Computed values

* 3R-Ta2CS2 in R-3m, No. 166: HSE calculated bandgap 0.00 eV
* TiPdSi in P-62m, No. 189: r²SCAN bulk modulus 177 GPa
* Li4ScMgBi3 in R3m, No. 160: r²SCAN+rVV10 V/N 22.4 Å^3/atom
* Tl3Be2Br11 in C2, No. 5: r²SCAN+rVV10 magnetic moment 0.00 μB per atom
* CeIr3B2 in P6/mmm, No. 191: r²SCAN elastic shear modulus 125.2 GPa, Young's modulus (Y) 323 GPa
* K3OF in R3c, No. 161: r²SCAN formation energy -1.82 eV/atom
* Nb2Mo2Fe3 in P6/mmm: r²SCAN highest magnetic moment on any atom 2.38 μB, spontaneous magnetization 0.00 T, magnitude of the spin polarisation of the Fermi-level density of states 0.0 %, magnetic energy difference ΔE = E_other − EFM (lowest-energy other order) -46 meV per magnetic atom
* RbInSe2 in C2/c, No. 15: r²SCANh formation energy -1.12 eV/atom
* Ta3V2WSi in Cmm2, No. 35: r²SCAN theoretical density 13.06 g/cm3, cohesive energy (E_coh) 6.79 eV/atom, D(EF) 0.95 per eV per atom
* Re3BC in Cmcm, No. 63: r²SCAN V/N 11.1 Å^3/atom
* Tc2GaC in P63/mmc: r²SCAN bulk modulus 195 GPa
* Na4Ni3Ir5B8 in P2: r²SCAN calculated bandgap 0.00 eV